Simulation summary

Q: What does HSE06, as a correction to r2SCAN+rVV10 give for a gamma-orthorhombic B(112) slab (remark: about 0.4 eV less on a face of like energy)?
A: The HSE06 ionisation potential (IP) for the lowest-energy facet is 5.88 eV and the E_vac − EC (HSE06) is 3.67 eV.

Q: What does HSE06, as a correction to r2SCAN+rVV10 give for a CuHgInTe3(010) slab [#8]?
A: The HSE06 ionisation potential (IP) for the lowest-energy facet is 4.99 eV and the E_vac − EC (HSE06) is 4.29 eV.